- VNCl$_4$ (P$\bar{1}$, #2), C atom occupying a N lattice site (C$_{\mathrm{N}}$), 1 of 6 replaced: HSE06+D3(BJ) (remark: doubtful: differences from other cells or methods may come from unequal k-meshes, smearings or other settings) maximum local spin moment 0.858 Bohr magnetons
- MnFe2Ni (P4mm), (110) surface, 5.2 Å film: PBEsol maximum local spin moment 3.628 Bohr magnetons
- VFrTe$_2$ (C2/c, #15), (001) surface, 5.6 Å thick layer: PBEsol+SOC maximum local spin moment 2.066 Bohr magnetons, maximum absolute m$_{orb}$ over all atomic sites 0.055 Bohr magnetons
- CuSiO3 (Pmma): BEEF-vdW (remark: not the ground state) maximum local spin moment 0.639 Bohr magnetons
- OsClBr$_3$ (Cc, #9): rVV10 maximum local spin moment 1.162 Bohr magnetons
- GaMnCuSeS$_2$ (P1, #1): PBEsol (remark: not the ground state) maximum local spin moment 4.140 Bohr magnetons, energy relative to the composition-weighted average of CuMnGaS$_3$ and CuMnGaSe$_3$ in their Cm forms -0.136 meV per atom
- PbHgEu (P6$_3$mc, #186), (10$\bar{1}$0) surface, 4.3 Å thick layer: PBEsol+SOC maximum local spin moment 6.637 Bohr magnetons, maximum absolute m$_{orb}$ over all atomic sites 0.229 Bohr magnetons
- MoI3 (Pmmn), Se substituting for I (site 2 of 4), 1 in 24: r²SCAN+rVV10 (remark: doubtful: the cell may not be fully relaxed) maximum local spin moment 2.270 Bohr magnetons
- BiGdO$_4$ (P2$_1$/c, #14), (001) surface, 7.7 Å thick layer: HSE06 maximum local spin moment 6.922 Bohr magnetons
- Al$_2$TiLa$_3$O$_9$ (Cmmm, #65): HSEsol maximum local spin moment 0.618 Bohr magnetons
- CoK$_2$CsO$_2$ (I4/mmm, #139), Ba atom occupying a Cs lattice site (BaCs), 1 of 5 replaced: PBEsol maximum local spin moment 1.613 Bohr magnetons
- orthorhombic MgSiN2 (Pna21), Re substituting for Mg, 25% Re: MVS (remark: doubtful: differences from other cells or methods may come from unequal k-meshes, smearings or other settings) maximum local spin moment 0.670 Bohr magnetons
- MnZnF4 (P21/c): PBEsol+SOC (remark: not the ground state) maximum local spin moment 4.569 Bohr magnetons, maximum absolute m$_{orb}$ over all atomic sites 0.000 Bohr magnetons
- glaserite-type Ru$_2$NaRb$_3$O$_8$, Cl atom occupying an O lattice site (ClO) (2-fold site), 1 of 24 replaced: PBEsol (remark: doubtful) maximum local spin moment 1.241 Bohr magnetons
- Mn$_2$WSi (P4/mmm, #123), neutral W vacancy defect (VW), calculated in a cell of 32 atoms: rev-vdW-DF2 maximum local spin moment 0.769 Bohr magnetons
- Ba$_2$OFAt (C2/m, #12), La atom occupying a Ba lattice site (LaBa) (5-fold site), 1 of 12 replaced: r²SCAN0 (remark: doubtful: the result may have an error that comes from the set-up or the analysis) maximum local spin moment 0.047 Bohr magnetons
- RbCrSe2 (R-3m), (11-20) surface, 7.6 Å film: r²SCAN+rVV10 maximum local spin moment 3.189 Bohr magnetons
- GdF3 (Pnma): TASK maximum local spin moment 6.757 Bohr magnetons
- perovskite CrScO$_3$, (001) surface, 10.0 Å thick layer: r2SCAN (remark: not the ground state) maximum local spin moment 2.515 Bohr magnetons
- TlMnAsI6 (P312), (11-20) surface, 3.7 Å film: GAM maximum local spin moment 4.391 Bohr magnetons
- TlGdS$_2$ (R$\bar{3}$m, #166): PBEsol+SOC (remark: doubtful) maximum local spin moment 6.729 Bohr magnetons, maximum absolute m$_{orb}$ over all atomic sites 0.036 Bohr magnetons
- OsScCa$_2$O$_6$ (P2$_1$/c, #14), (010) surface, 5.6 Å thick layer: HSE06 (remark: not the ground state) maximum local spin moment 1.449 Bohr magnetons
- CrCuBaTe$_3$ (P2$_1$/m, #11): MS-PBEl maximum local spin moment 3.229 Bohr magnetons
- SnTaVS6 (Cm), sheet, 2 layers: HSE06+D3(BJ) maximum local spin moment 1.784 Bohr magnetons
- Mo$_2$TlPrO$_8$ (P4/nnc, #126): HSE06 maximum local spin moment 1.889 Bohr magnetons
- Ba3Mn2WO9 (P-3m1): TASK maximum local spin moment 3.935 Bohr magnetons
- VTi$_3$O$_8$ (Immm, #71): r2SCAN maximum local spin moment 0.972 Bohr magnetons, energy relative to the composition-weighted average of VO$_2$ and TiO$_2$ in their P42/mnm forms 16.97 meV per atom
- SnFe$_2$U$_2$ (P4/mbm, #127), (100) surface, 3.6 Å thick layer: PBEsol (remark: doubtful: differences from other cells or methods may come from unequal k-meshes, smearings or other settings) maximum local spin moment 1.492 Bohr magnetons
- TaSr$_{15}$O$_{16}$ (Im$\bar{3}$m, #229): WC (remark: doubtful) maximum local spin moment 0.091 Bohr magnetons
- MnBaPF (P4/nmm, #129): HSE06 maximum local spin moment 3.521 Bohr magnetons
- Li3TbBi2 (P-3m1), (10-10) surface, 8.0 Å film: r2SCAN maximum local spin moment 5.964 Bohr magnetons
- MnLi$_2$F$_5$ (C2/c, #15): PBEsol maximum local spin moment 3.312 Bohr magnetons